Task: estimate the DFT-r2SCAN result for an In atom (neighbours O at 2.11, 2.12, 2.20 and 2.24 Å; H at 1.78 Å; nearest metal Zn at 3.01 Å; 1.78 Å from the defect) at an O vacancy holding one H (charge -1; as H on metal; the missing O was bonded to 2 In and 1 Zn; nearest metals In at 2.0 Å, In at 2.1 Å, Zn at 2.4 Å, Ga at 2.8 Å and Ga at 2.9 Å) in amorphous-phase InGaZnO₄ (remark: such values missed their lab check, which had only other elements; a learned potential made the glass; metals trap two of the electrons, and in HSE06 such forms are almost never as stable as charge +1).
Answer: quadrupole coupling C_Q of ¹¹⁵In 305 MHz and field-gradient asymmetry η 0.32